1. MoSi3C4 in Pmm2, Pmm2 ordered phase: GFN1-xTB (tight binding) density of states within about 0.4 eV of the Fermi energy 0.355 states/eV per atom
2. In4Al3P5Bi2 in R3m, fixed In4Ga3P5Bi2 cell: PBEsol density of states within about 0.4 eV of the Fermi energy 0.336 states/eV per atom
3. SbTl3 in Pm-3m: r2SCAN-L density of states within about 0.4 eV of the Fermi energy 0.473 states/eV per atom
4. Fe2Mn in C2/m: r2SCAN density of states within about 0.4 eV of the Fermi energy 0.865 states/eV per atom, largest on-site spin moment 2.279 Bohr magnetons
5. AuPAs in P213: r2SCAN+SOC density of states within about 0.4 eV of the Fermi energy 0.423 states/eV per atom
6. Zr4Ir4Si3Ge in Pm: LDA density of states within about 0.4 eV of the Fermi energy 0.544 states/eV per atom
7. In4GaAlN3As3 in Cm: HSE06 density of states within about 0.4 eV of the Fermi energy 0.104 states/eV per atom
8. Ta2NbWSe8 in Pmm2, +3% (010) biaxial strain: LDA density of states within about 0.4 eV of the Fermi energy 0.615 states/eV per atom
9. MoCu3RuNi3 in Amm2: vdW-DF density of states within about 0.4 eV of the Fermi energy 1.049 states/eV per atom, spin polarization P close to the Fermi level -9.32 %, largest on-site spin moment 0.791 Bohr magnetons
10. Mn2Pd4InSn in R-3m, spin polarisation off: r2SCAN density of states within about 0.4 eV of the Fermi energy 1.597 states/eV per atom
11. Ti5Al11 in P4mm, uniaxial strain ∥ [110]: +2.4%: r2SCAN density of states within about 0.4 eV of the Fermi energy 0.444 states/eV per atom, E_strained − E_unstrained 5.639 meV per atom, uniaxial stress (tension positive) 4.851 GPa
12. In4CuO7 in C2/m: PBEsol density of states within about 0.4 eV of the Fermi energy 0.093 states/eV per atom, Voigt–Reuss–Hill shear modulus 33.51 GPa, Young's modulus (Voigt–Reuss–Hill average) 91.25 GPa, polycrystalline Poisson's ratio ν (Hill average) 0.362, polycrystalline longitudinal sound velocity 4.897 km s⁻¹, vt (polycrystal) 2.280 km s⁻¹
13. HfSnPt2S8 in P2/m, fixed TiSnPt2S8 cell: r2SCAN+rVV10 density of states within about 0.4 eV of the Fermi energy 0.169 states/eV per atom, Voigt–Reuss–Hill shear modulus 31.22 GPa, Young's modulus (Voigt–Reuss–Hill average) 78.54 GPa, polycrystalline Poisson's ratio ν (Hill average) 0.258
14. La2PdAuAg4 in P1, P1 order with 67% unlike pairs: r2SCAN density of states within about 0.4 eV of the Fermi energy 0.376 states/eV per atom, E − E(C2 ordering) 0.770 meV per atom
15. LuNbSe4 in C2/c, +1% biaxial strain in (001), no Poisson relaxation: PBEsol density of states within about 0.4 eV of the Fermi energy 0.178 states/eV per atom, E_strained − E_unstrained 1.836 meV per atom, average of the two in-plane principal stresses (tension taken as positive) 1.343 GPa
16. Y2ScZn6Al6 in Fmmm, -1.2% uniaxial strain along [001]: r2SCAN+rVV10 density of states within about 0.4 eV of the Fermi energy 0.254 states/eV per atom, E_strained − E_unstrained 1.306 meV per atom, uniaxial stress (tension positive) -2.016 GPa
17. Ti2TaW5 in P42/mmc: PBEsol density of states within about 0.4 eV of the Fermi energy 1.011 states/eV per atom
18. Y2HfTaZn12 in P-6m2: WC density of states within about 0.4 eV of the Fermi energy 0.420 states/eV per atom
19. Zr2Fe8SiGe3 in Amm2, ferromagnetic configuration: r2SCAN density of states within about 0.4 eV of the Fermi energy 0.653 states/eV per atom, spin polarization P close to the Fermi level -28.28 %, largest on-site spin moment 2.658 Bohr magnetons
20. Ru3Pd3Al5Sn in Cmm2: SCAN density of states within about 0.4 eV of the Fermi energy 0.217 states/eV per atom
21. Sc3Hf2NbIr6 in Cmmm: HSE06 density of states within about 0.4 eV of the Fermi energy 0.493 states/eV per atom
22. Nb11W in Immm: HSE06 density of states within about 0.4 eV of the Fermi energy 1.102 states/eV per atom
23. La6TiNbBi10 in P-31m, +1% biaxial strain in (0001), no Poisson relaxation: r2SCAN density of states within about 0.4 eV of the Fermi energy 0.527 states/eV per atom
24. Fe2Pt2Pd5 in C2/m, ↑↓↑↓ spin stacking of (010) planes: OFR2 density of states within about 0.4 eV of the Fermi energy 0.963 states/eV per atom, largest on-site spin moment 3.227 Bohr magnetons